DFT results

gaseous GaCl2(OH2), name: aquadichlorogallium
functional: binary-encounter-Bethe (BEB) theory on Hartree-Fock orbitals with an ωB97M-V threshold
remark: not checked against measurements
total electron-impact ionization cross section at 10 eV: 0.161 Å²
total electron-impact ionization cross section at 12 eV: 0.383 Å²
total electron-impact ionization cross section at 15 eV: 1.78 Å²
total electron-impact ionization cross section at 20 eV: 4.36 Å²
total electron-impact ionization cross section at 30 eV: 7.81 Å²
total electron-impact ionization cross section at 50 eV: 10.7 Å²

gaseous LaI2(OH), name: hydroxodiiodolanthanum
functional: binary-encounter-Bethe (BEB) theory on Hartree-Fock orbitals with an ωB97M-V threshold
remark: not checked against measurements; Hartree-Fock's electronic state may differ from DFT's
total electron-impact ionization cross section at 10 eV: 0.199 Å²
total electron-impact ionization cross section at 12 eV: 2.41 Å²
total electron-impact ionization cross section at 15 eV: 5.81 Å²
total electron-impact ionization cross section at 20 eV: 10.0 Å²
total electron-impact ionization cross section at 30 eV: 14.6 Å²
total electron-impact ionization cross section at 50 eV: 17.3 Å²

gaseous GeCpCl3, name: trichloro(cyclopentadienyl)germane
functional: binary-encounter-Bethe (BEB) theory on Hartree-Fock orbitals with an ωB97M-V threshold
remark: not checked against measurements
total electron-impact ionization cross section at 10 eV: 0.207 Å²
total electron-impact ionization cross section at 12 eV: 0.699 Å²
total electron-impact ionization cross section at 15 eV: 2.65 Å²
total electron-impact ionization cross section at 20 eV: 7.59 Å²
total electron-impact ionization cross section at 30 eV: 14.7 Å²
total electron-impact ionization cross section at 50 eV: 20.7 Å²

gaseous Rh(OAc), name: (acetato)rhodium
functional: binary-encounter-Bethe (BEB) theory on Hartree-Fock orbitals with an ωB97M-V threshold
remark: not checked against measurements; Hartree-Fock's electronic state may differ from DFT's
total electron-impact ionization cross section at 10 eV: 0.149 Å²
total electron-impact ionization cross section at 12 eV: 0.552 Å²
total electron-impact ionization cross section at 15 eV: 1.84 Å²
total electron-impact ionization cross section at 20 eV: 4.45 Å²
total electron-impact ionization cross section at 30 eV: 8.40 Å²
total electron-impact ionization cross section at 50 eV: 11.9 Å²

gaseous SeBr, name: selenium monobromide
functional: binary-encounter-Bethe (BEB) theory on Hartree-Fock orbitals with an ωB97M-V threshold
remark: not checked against measurements
total electron-impact ionization cross section at 10 eV: 0.119 Å²
total electron-impact ionization cross section at 12 eV: 0.628 Å²
total electron-impact ionization cross section at 15 eV: 1.95 Å²
total electron-impact ionization cross section at 20 eV: 4.08 Å²
total electron-impact ionization cross section at 30 eV: 6.46 Å²
total electron-impact ionization cross section at 50 eV: 8.00 Å²

gaseous TeBr(NH2), name: amidobromotellurium
functional: binary-encounter-Bethe (BEB) theory on Hartree-Fock orbitals with an ωB97M-V threshold
remark: not checked against measurements
total electron-impact ionization cross section at 10 eV: 0.452 Å²
total electron-impact ionization cross section at 12 eV: 1.21 Å²
total electron-impact ionization cross section at 15 eV: 3.10 Å²
total electron-impact ionization cross section at 20 eV: 5.83 Å²
total electron-impact ionization cross section at 30 eV: 9.13 Å²
total electron-impact ionization cross section at 50 eV: 11.3 Å²

gaseous [AlMe2Cl]2, name: chlorodimethylaluminium dimer
functional: binary-encounter-Bethe (BEB) theory on Hartree-Fock orbitals with an ωB97M-V threshold
remark: not checked against measurements
total electron-impact ionization cross section at 10 eV: 0.0284 Å²
total electron-impact ionization cross section at 12 eV: 0.450 Å²
total electron-impact ionization cross section at 15 eV: 2.26 Å²
total electron-impact ionization cross section at 20 eV: 8.05 Å²
total electron-impact ionization cross section at 30 eV: 15.8 Å²
total electron-impact ionization cross section at 50 eV: 21.9 Å²

gaseous SiH3(StBu), name: (tert-butanethiolato)silane
functional: binary-encounter-Bethe (BEB) theory on Hartree-Fock orbitals with an ωB97M-V threshold
remark: not checked against measurements
total electron-impact ionization cross section at 10 eV: 0.244 Å²
total electron-impact ionization cross section at 12 eV: 0.783 Å²
total electron-impact ionization cross section at 15 eV: 2.52 Å²
total electron-impact ionization cross section at 20 eV: 6.70 Å²
total electron-impact ionization cross section at 30 eV: 12.8 Å²
total electron-impact ionization cross section at 50 eV: 17.5 Å²

gaseous SiCl2(SH), name: dichloro(sulfanyl)silicon
functional: binary-encounter-Bethe (BEB) theory on Hartree-Fock orbitals with an ωB97M-V threshold
remark: not checked against measurements
total electron-impact ionization cross section at 10 eV: 0.201 Å²
total electron-impact ionization cross section at 12 eV: 0.569 Å²
total electron-impact ionization cross section at 15 eV: 1.91 Å²
total electron-impact ionization cross section at 20 eV: 5.09 Å²
total electron-impact ionization cross section at 30 eV: 9.23 Å²
total electron-impact ionization cross section at 50 eV: 12.3 Å²

gaseous GeCl2(NMe2), name: dichloro(dimethylamido)germanium
functional: binary-encounter-Bethe (BEB) theory on Hartree-Fock orbitals with an ωB97M-V threshold
remark: not checked against measurements; its ionization threshold is unsure
total electron-impact ionization cross section at 10 eV: 0.202 Å²
total electron-impact ionization cross section at 12 eV: 0.577 Å²
total electron-impact ionization cross section at 15 eV: 2.15 Å²
total electron-impact ionization cross section at 20 eV: 5.87 Å²
total electron-impact ionization cross section at 30 eV: 11.3 Å²
total electron-impact ionization cross section at 50 eV: 15.7 Å²

gaseous SiH2(SH), name: dihydrido(sulfanyl)silicon
functional: binary-encounter-Bethe (BEB) theory on Hartree-Fock orbitals with an ωB97M-V threshold
remark: not checked against measurements
total electron-impact ionization cross section at 10 eV: 0.320 Å²
total electron-impact ionization cross section at 12 eV: 0.789 Å²
total electron-impact ionization cross section at 15 eV: 1.97 Å²
total electron-impact ionization cross section at 20 eV: 4.07 Å²
total electron-impact ionization cross section at 30 eV: 6.65 Å²
total electron-impact ionization cross section at 50 eV: 8.23 Å²

gaseous In(vinyl)3, name: trivinylindium
functional: binary-encounter-Bethe (BEB) theory on Hartree-Fock orbitals with an ωB97M-V threshold
remark: not checked against measurements
total electron-impact ionization cross section at 10 eV: 0.260 Å²
total electron-impact ionization cross section at 12 eV: 1.64 Å²
total electron-impact ionization cross section at 15 eV: 3.85 Å²
total electron-impact ionization cross section at 20 eV: 7.75 Å²
total electron-impact ionization cross section at 30 eV: 13.4 Å²
total electron-impact ionization cross section at 50 eV: 18.0 Å²